* InAl3P4 in P-43m, Re on Al's site, an ordered alloy: r2SCAN nearest-neighbour distance dNN of Re (neighbour: P), charge -1 2.33 Å, off-center displacement of Re (charge state -1) 0.04 Å
* amorphous ZrO2 on amorphous Al2O3, O atom (bonded to 1 Al at 1.77 Å and 2 Zr at 1.96 to 2.62 Å; 1.5 Å from the defect's centre; 0.3 Å into the amorphous ZrO2 from the interface) at an O vacancy (charge +2; 1.1 Å into the amorphous Al2O3 from the interface) in a stack: r2SCAN ΔSCF on HSE06 geometries (remark: atoms' shifts narrowly missed their lab check; one small model of the interface) O 1s core-level shift relative to the same atom in the defect-free structure 1.34 eV
* Ti2N in #136, vacancy-mediated migration of Hf, substituting for Ti, as a complex with a vacant Ti site: RPBE on r2SCAN geometries (remark: not checked against measurements) solute–vacancy binding enthalpy at 0 K (positive when the pair is bound) 0.17 eV
* reaction Al(CH3)(Cp)* → Al(Cp)* + CH3* on Al/Ru-terminated RuAl(110): harmonic transition-state theory on rev-vdW-DF2 (remark: this method missed its lab check on barriers; an adsorbate's ring lies on the surface, and has nearly left its metal) lg(k_fwd/s⁻¹) at 200 °C 6.5, lg(k_fwd/s⁻¹) at 300 °C 7.4, lg(k_fwd/s⁻¹) at 400 °C 8.1, log10 kb (s⁻¹ per site, unit coverages) at 300 °C 10.8